At the r2SCAN level, Rh_Ge in α-quartz germanium dioxide shows a dNN(Rh–O) at q = -3 of 1.93 Å and an off-centre displacement of the Rh atom at charge -3 of 0.65 Å.